{"compound": "RuFeP2", "space_group": "C2", "method": "hybrid DFT (HSE06)", "atomic volume [Å³ per atom]": 12.4}